Simulation summary

LDA predicts that AlNi2Si3 [C222_1, No. 20] (remark: doubtful: it includes the strain energy of another functional's geometry) has a formation energy of -0.53 eV per atom.

PBEsol gives AuPtSn4 [P4/mmm, No. 123] a formation energy of -0.31 eV per atom.

WC predicts that AsGa2InSb2 [Imm2, No. 44] (remark: doubtful: it includes the strain energy of another functional's geometry) has a formation energy of -0.16 eV per atom.

LDA gives Y4Ag4SeS3Te4 [Cm] (remark: doubtful: it includes the strain energy of another functional's geometry) a formation energy of -1.18 eV per atom.

r2SCAN+rVV10 predicts that NbRh8 [I4/mmm, No. 139] has a formation energy of -0.24 eV per atom.

PBEsol predicts that OsRuSe2Te2 [C2, No. 5] has a formation energy of -0.23 eV per atom.

r2SCAN+D3(BJ) predicts that Ca2Ga3Al [Cm] has a formation energy of -0.54 eV per atom.

SG4 gives B4YZr [P6/mmm, No. 191] (remark: doubtful: it includes the strain energy of another functional's geometry) a formation energy of -0.88 eV per atom.

MACE-MPA-0 (machine-learned potential) gives BiBr2SbSr4 [P2_1/m, No. 11] a formation energy of -1.47 eV per atom.

r2SCAN+SOC gives In4Rh3 [R-3m, No. 166] (remark: doubtful: it includes the strain energy of another functional's geometry) a formation energy of -0.49 eV per atom.

PET-OMat-S (machine-learned potential) gives Ir5NbV2 [Amm2, No. 38] a formation energy of -0.50 eV per atom.

r2SCAN predicts that WFePt2 [P4/mmm] has a formation energy of -0.28 eV per atom.

vdW-DF-C09 gives a free-standing 2D crystal of Se4SnTi [C2/m, No. 12] (1-layer slab) (remark: doubtful: it includes the strain energy of another functional's geometry) a formation energy of -0.64 eV per atom.

LDA gives C5MoTi4 [R-3m, No. 166] (remark: doubtful: it includes the strain energy of another functional's geometry) a formation energy of -0.76 eV per atom.

rVV10 predicts that a free-standing 2D crystal of ReS4W [P-1, No. 2] (1-layer slab) has a formation energy of -0.60 eV per atom.

r2SCAN+D3(BJ) predicts that Re2Se5TeV [Cm, No. 8] has a formation energy of -0.42 eV per atom.